compound & case & theory & remark & dissociation energy at 0 K [eV] \\
\hline
Co(NO)⁺ → Co⁺ + NO (gas phase) & - & ωB97M-V//ωB97X-D3(BJ) & not checked against measurements; the double hybrid and the other functionals disagree; spin-contaminated & 1.41 \\
gas-phase dissociation MoF5(SH)⁺ (rearranged) → MoF5⁺ + SH & - & ωB97M-V//ωB97X-D3(BJ) & not checked against measurements & 1.55 \\
the gas-phase dissociation Ir(iPr-amd)(CO)2⁺ → Ir(iPr-amd)(CO) + CO⁺ & iPr-amd: N,N'-diisopropylacetamidinato & ωB97M-V//ωB97X-D3(BJ) & not checked against measurements & 9.80 \\
breakup of free BCl3(OH2)⁺ into the H2O⁺ fragment ion and its neutral partner BCl3 & - & ωB97M-V//ωB97X-D3(BJ) & not checked against measurements & 2.50 \\